PET-OMAD-S (machine-learned potential) predicts that Nb2VZr2N5 [R3m] has a ΔH_f of -1.47 eV per atom.